First-principles data

S on N's site next to Zn on Al's site in wurtzite AlN (P63mc) (charge 0, atom: Zn with 3 N at 1.97 to 1.98 Å and 1 S at 2.25 Å, part of the defect) was studied in HSE06 ΔSCF on r2SCAN geometries (remark: such values missed their lab check, which had only other elements), where its core-level Zn 2p binding-energy shift (relative to Zn on Al's site at charge -1) equals 0.87 eV.
Within r2SCAN ΔSCF, a Zn atom (neighbours O at 1.98, 1.98, 2.00 and 2.01 Å; nearest metal Ga at 2.79 Å) in amorphous In-Ga-Zn-O (In:Ga:Zn = 1:2:1) (defect-free, quenched sample 6) (remark: not checked against measurements; a learned potential made the glass) is found to have a core-level Zn 2p binding-energy shift (relative to its element's mean in the defect-free film) of 0.02 eV.
Within HSE06 ΔSCF on r2SCAN geometries, a Zn atom (neighbours O at 1.98, 1.99, 1.99 and 2.08 Å; H at 1.83 Å; nearest metal Zn at 2.91 Å; 1.83 Å from the defect) at interstitial H (charge -1; as H on metal; nearest metals Zn at 1.8 Å, In at 1.9 Å, In at 2.3 Å, Zn at 2.8 Å and Zn at 3.2 Å) in amorphous ternary oxide containing indium and zinc in a mole ratio of 1 to 2 (remark: not checked against measurements; a learned potential made the glass; usually not the lowest form at this charge; includes a lasting rearrangement of the glass; without the cell's charged background, about 0.2 eV higher per unit of positive charge) is found to have a core-level Zn 2p binding-energy shift (relative to its element's mean in the defect-free film) of -0.13 eV.
A Zn atom (with a share of the trapped electrons; neighbours O at 2.00, 2.02 and 2.09 Å; nearest metal In at 2.70 Å; 4.98 Å from the defect) at interstitial H (charge -1; as a hydroxyl; nearest metals Zn at 2.5 Å, Zn at 2.5 Å, In at 2.7 Å, Ga at 2.7 Å and Zn at 3.2 Å) in amorphous In-Ga-Zn oxide (In:Ga:Zn = 2:1:3) was studied in LAK ΔSCF on r2SCAN geometries (remark: not checked against measurements; a learned potential made the glass; it may ionize in a larger cell; metals trap two of the electrons, and in HSE06 such forms are almost never as stable as charge +1; without the cell's charged background, about 0.2 eV higher per unit of positive charge), where its core-level Zn 2p binding-energy shift (relative to its element's mean in the defect-free film) equals -0.45 eV.
Within HSE06 ΔSCF on r2SCAN geometries, a Zn atom (neighbours O at 1.88, 1.89 and 1.89 Å; nearest metal Zn at 2.74 Å; 2.58 Å from the defect) at an O vacancy (charge +2; the missing O was bonded to 2 In and 2 Zn; nearest metals Zn at 2.0 Å, In at 2.4 Å, Zn at 2.6 Å, In at 2.9 Å and Zn at 3.3 Å) in amorphous ternary oxide containing indium and zinc in a mole ratio of 1 to 5 (remark: not checked against measurements; a learned potential made the glass; without the cell's charged background, about 0.2 eV higher per unit of positive charge) is found to have a core-level Zn 2p binding-energy shift (relative to its element's mean in the defect-free film) of 0.74 eV.
Within r2SCAN ΔSCF on HSE06 geometries, a Zn atom (bonded to 4 O at 1.95 to 2.17 Å and 1 F at 2.11 Å; bonded to the added F; 4.0 Å into the amorphous InGaZnO4 from the interface) at Sn on Ga's site with added F (charge 0; 2.8 Å into the amorphous InGaZnO4 from the interface) in a stack of amorphous Al2O3 on amorphous InGaZnO4 (remark: atoms' shifts narrowly missed their lab check; one small model of the interface; includes a wider rearrangement of the stack) is found to have a core-level Zn 2p binding-energy shift (relative to the mean line inside the amorphous InGaZnO4 without the defect) of -0.32 eV.
Within r2SCAN ΔSCF, a Zn atom (with a share of the trapped electrons; neighbours O at 2.01, 2.07 and 2.16 Å; nearest metal Zn at 2.44 Å; 1.72 Å from the defect) at an O vacancy (charge 0; the missing O was bonded to 4 Zn; nearest metals Zn at 1.5 Å, Zn at 1.7 Å, Zn at 2.4 Å, Zn at 2.9 Å and Zn at 3.0 Å) in amorphous ternary oxide containing gallium and zinc in a mole ratio of 1 to 5 (remark: not checked against measurements; a learned potential made the glass; includes a lasting rearrangement of the glass) is found to have a core-level Zn 2p binding-energy shift (relative to its element's mean in the defect-free film) of -0.35 eV.
A Zn atom (neighbours O at 1.92, 2.06 and 2.19 Å; H at 1.65 Å; nearest metal Ga at 2.68 Å; 1.65 Å from the defect) at an O vacancy with one H 2.8 Å away (charge -1; as H on metal; the missing O was bonded to 2 Ga and 1 Zn; the metals nearest to the vacant site are Ga at 1.5 Å, Zn at 1.9 Å, Ga at 2.1 Å, Zn at 3.3 Å and Ga at 3.4 Å) in amorphous ternary oxide containing gallium and zinc in a mole ratio of 1 to 1 was studied in LAK ΔSCF on r2SCAN geometries (remark: not checked against measurements; a learned potential made the glass; metals trap two of the electrons; without the cell's charged background, about 0.2 eV higher per unit of positive charge), where its core-level Zn 2p binding-energy shift (relative to its element's mean in the defect-free film) equals 0.32 eV.
A Zn atom (with a share of the trapped electrons; neighbours O at 1.97, 2.19 and 2.20 Å; nearest metal Zn at 2.45 Å; 2.84 Å from the defect) at interstitial H (charge -1; as a hydroxyl; nearest metals Zn at 2.5 Å, Zn at 2.6 Å, Zn at 2.7 Å, Zn at 2.7 Å and Zn at 2.8 Å) in amorphous ternary oxide containing indium and zinc in a mole ratio of 1 to 3 was studied in r2SCAN ΔSCF (remark: not checked against measurements; a learned potential made the glass; it may ionize in a larger cell; metals trap two of the electrons, and in HSE06 such forms are almost never as stable as charge +1; includes a lasting rearrangement of the glass; without the cell's charged background, about 0.2 eV higher per unit of positive charge), where its core-level Zn 2p binding-energy shift (relative to its element's mean in the defect-free film) equals 0.44 eV.
A Zn atom (neighbours O at 1.97, 1.99 and 2.00 Å; H at 1.71 Å; nearest metal Ga at 3.06 Å; 1.71 Å from the defect) at interstitial H (charge -1; as H on metal; nearest metals Zn at 1.7 Å, In at 1.8 Å, In at 2.6 Å, In at 3.3 Å and Ga at 3.7 Å) in amorphous In-Ga-Zn-O (In:Ga:Zn = 3:2:1) was studied in LAK ΔSCF on r2SCAN geometries (remark: not checked against measurements; a learned potential made the glass; usually not the lowest form at this charge; without the cell's charged background, about 0.2 eV higher per unit of positive charge), where its core-level Zn 2p binding-energy shift (relative to its element's mean in the defect-free film) equals 0.24 eV.
A Zn atom (neighbours O at 1.93, 1.98 and 2.00 Å; H at 1.70 Å; nearest metal Ga at 2.98 Å; 1.7 Å from the defect) at an O vacancy holding one H (charge -1; as H on metal; the missing O was bonded to 2 Ga and 1 Zn; nearest metals Ga at 1.3 Å, Ga at 1.7 Å, Zn at 2.1 Å, Ga at 3.0 Å and Ga at 3.5 Å) in amorphous In-Ga-Zn-O (In:Ga:Zn = 1:4:1) was studied in HSE06 ΔSCF on r2SCAN geometries (remark: not checked against measurements; a learned potential made the glass; metals trap two of the electrons, and in HSE06 such forms are almost never as stable as charge +1; without the cell's charged background, about 0.2 eV higher per unit of positive charge), where its core-level Zn 2p binding-energy shift (relative to its element's mean in the defect-free film) equals 0.22 eV.
Within HSE06 ΔSCF on r2SCAN geometries, a Zn atom (with a share of the trapped electrons; neighbours O at 1.98, 2.00 and 2.22 Å; nearest metal In at 2.67 Å; 1.42 Å from the defect) at an O vacancy with one H 3.7 Å away (charge -1; as H on metal; the missing O was bonded to 2 Ga and 1 Zn; the metals nearest to the vacant site are Zn at 1.4 Å, In at 1.9 Å, Zn at 2.3 Å, Ga at 3.0 Å and Zn at 3.3 Å) in amorphous In-Ga-Zn-O (In:Ga:Zn = 1:1:2) (remark: not checked against measurements; a learned potential made the glass; metals trap two of the electrons, and in HSE06 such forms are almost never as stable as charge +1; without the cell's charged background, about 0.2 eV higher per unit of positive charge) is found to have a core-level Zn 2p binding-energy shift (relative to its element's mean in the defect-free film) of 0.16 eV.
Within LAK ΔSCF on r2SCAN geometries, a Zn atom (neighbours O at 2.03, 2.06, 2.08 and 2.13 Å; H at 1.68 Å; nearest metal In at 2.88 Å; 1.68 Å from the defect) at interstitial H (charge -1; as H on metal; nearest metals Zn at 1.7 Å, In at 1.9 Å, In at 2.7 Å, In at 3.3 Å and Ga at 3.3 Å) in amorphous In-Ga-Zn oxide (In:Ga:Zn = 5:1:3) (remark: not checked against measurements; a learned potential made the glass; usually not the lowest form at this charge; without the cell's charged background, about 0.2 eV higher per unit of positive charge) is found to have a core-level Zn 2p binding-energy shift (relative to its element's mean in the defect-free film) of -0.05 eV.
Within r2SCAN ΔSCF, a Zn atom (neighbours O at 1.97, 1.98 and 1.98 Å; H at 1.59 Å; nearest metal Zn at 2.84 Å; 1.59 Å from the defect) at an O vacancy with one H 2.5 Å away (charge -1; as H on metal; the missing O was bonded to 2 In and 2 Zn; the metals nearest to the vacant site are In at 1.6 Å, In at 1.9 Å, In at 2.5 Å, Zn at 2.5 Å and Zn at 2.8 Å) in amorphous In-Ga-Zn oxide (In:Ga:Zn = 5:1:6) (remark: not checked against measurements; a learned potential made the glass; it may ionize in a larger cell; metals trap two of the electrons, and in HSE06 such forms are almost never as stable as charge +1; includes a lasting rearrangement of the glass; without the cell's charged background, about 0.2 eV higher per unit of positive charge) is found to have a core-level Zn 2p binding-energy shift (relative to its element's mean in the defect-free film) of -0.06 eV.
A Zn atom (bonded to 3 O at 1.89 to 2.01 Å and 1 N at 1.96 Å; bonded to the added N; 1.4 Å into the amorphous In3GaZn2O8 from the interface) at an O vacancy with added NH (charge 0; 0.1 Å into the amorphous In3GaZn2O8 from the interface) in a stack of amorphous HfO2 on an amorphous In3GaZn2O8 substrate was studied in r2SCAN ΔSCF on HSE06 geometries (remark: atoms' shifts narrowly missed their lab check; one small model of the interface; a lower structure may be missing), where its core-level Zn 2p binding-energy shift (relative to the same atom without the defect) equals -0.19 eV.
A Zn atom (neighbours O at 1.93, 1.96 and 2.03 Å; H at 1.60 Å; nearest metal Zn at 2.91 Å; 1.6 Å from the defect) at an O vacancy holding two H (charge 0; as two H on metals; the missing O was bonded to 4 Zn; nearest metals Zn at 1.6 Å, Zn at 1.8 Å, Zn at 2.3 Å, Zn at 2.6 Å and Zn at 3.4 Å) in amorphous ternary oxide containing gallium and zinc in a mole ratio of 1 to 2 was studied in r2SCAN ΔSCF (remark: not checked against measurements; a learned potential made the glass), where its core-level Zn 2p binding-energy shift (relative to its element's mean in the defect-free film) equals 0.17 eV.
Within PBEsol ΔSCF on HSE06 geometries, a Zn atom (bonded to 4 O at 1.88 to 2.02 Å; 5.0 Å from the defect's centre; 6.9 Å into the amorphous InGaZn4O7 from the other interface) at N on O's site with added H (charge +6; 4.0 Å into the amorphous InGaZn4O7 from the interface) in a stack of amorphous HfO2 on an amorphous InGaZn4O7 substrate (remark: atoms' shifts narrowly missed their lab check; one small model of the interface; includes a wider rearrangement of the stack; an unsure alignment; atoms move off their sites) is found to have a core-level Zn 2p binding-energy shift (relative to the same atom without the defect) of 0.10 eV, an initial-state part of the Zn 2p shift (relative to the same atom without the defect) of 0.26 eV and a final-state (screening) part of the Zn 2p shift (relative to the same atom without the defect) of -0.16 eV.